compound  case  method  mean length of the bonds involved in the stretch [Å]
alpha-cristobalite SiO2 (101) surface carrying 4.9 × 10¹⁴ single silanols/cm²  band of the Zr-O stretch of OH bonded to Zr (the lower in wavenumber of 2 such; 2 modes per cell) at the reacting site before the step Zr-O-H* + Hf(NMe2)4 → Zr-O-Hf(NMe2)3* + HNMe2 (earlier: ZrCl4 binds at O-H and loses Cl as HCl, then H2O replaces the grafted group's Cl with OH, releasing HCl (three times)), 1.6 nm² cell  rev-vdW-DF2  2.034